Simulation summary

Task: estimate the r²SCAN + spin-orbit coupling result for MnAuZn in P-62m.
Answer: magnetocrystalline anisotropy constant -5.63 MJ/m³, magneto-crystalline anisotropy energy E_MCA -1.7 meV per magnetic atom and spin magnetisation 0.99 T

Task: estimate the r²SCAN + spin-orbit coupling result for MnAu2Zn8 in Immm.
Answer: magnetocrystalline anisotropy constant 0.51 MJ/m³, magneto-crystalline anisotropy energy E_MCA 0.53 meV per magnetic atom, anisotropy field 5.6 T, hardness parameter κ 3.48, theoretical maximum energy product 11 kJ/m³ and spin magnetisation 0.23 T